DFT results

At the EV93 level, Bi<sub>2</sub>S<sub>2</sub>Te [No. 71] (remark: doubtful) shows a m<sub>e</sub>* of 0.18 m₀.